First-principles data

wurtzite Al0.67Sc0.33N with Ca on 4.17% of the cation sites and O on 4.17% of the anion sites, stress-free, one quasi-random Al30Sc16Ca2N46O2 cell by PBEsol => longitudinal acoustic velocity along c (open circuit) 8.24 km/s
wurtzite-structure BeO with 50% of its cation sites occupied by Mg, stress-free, one quasi-random Be24Mg24O48 cell by r2SCAN+rVV10 (remark: not checked against measurements) => longitudinal acoustic velocity along c (open circuit) 9.12 km/s
wurtzite-structure AlN with 16.7% of its cation sites occupied by B, (0001) film at +3% biaxial strain, one quasi-random Al40B8N48 cell by r²SCAN (remark: not checked against measurements) => longitudinal acoustic velocity along c (open circuit) 10.88 km/s
wurtzite-structure Al0.75Sc0.25N with 8.33% of its cation sites occupied by Ga, (0001) film at 0% biaxial strain, one quasi-random Al32Sc12Ga4N48 cell by r2SCAN+rVV10 (remark: not checked against measurements) => longitudinal acoustic velocity along c (open circuit) 9.09 km/s
wurtzite-structure AlN with 41.7% of its cation sites occupied by Lu, stress-free, one quasi-random Al28Lu20N48 cell by PBEsol => longitudinal acoustic velocity along c (open circuit) 5.82 km/s
Mg-Zr co-doped wurtzite AlN with 16.7% Mg and 16.7% Zr on the cation sites, (0001) film at -3% biaxial strain, one quasi-random Al32Mg8Zr8N48 cell by LDA (remark: not checked against measurements) => longitudinal acoustic velocity along c (open circuit) 9.14 km/s
Zn-Hf co-doped wurtzite AlN with 16.7% Zn and 16.7% Hf on the cation sites, (0001) film at -1% biaxial strain, one quasi-random Al32Zn8Hf8N48 cell by LDA (remark: not checked against measurements) => longitudinal acoustic velocity along c (open circuit) 7.58 km/s
w-ZnO with 2.08% Se on the anion sublattice, stress-free, Zn48O47Se cell by r²SCAN (remark: not checked against measurements) => longitudinal acoustic velocity along c (open circuit) 6.41 km/s